Simulation summary

Ta(NtBu)(NEt2)3 adsorbed on hydroxylated wurtzite ZnO(0001), with 5.6 bridging OH per nm², adsorbed without dissociation, 0.69/nm²; r2SCAN+rVV10 (remark: partly dissociated, with a bond stretched by over 18%; the slab has an unscreened polarization field; a bond of the surface opens); shortest bond from adsorbate Ta to surface O: 2.19 Å; shortest bond from adsorbate N to surface Zn: 2.08 Å; largest change in Ta-N bond length on adsorption: 0.366 Å; largest change in C-N bond length on adsorption: 0.023 Å; largest change in C-H bond length on adsorption: 0.018 Å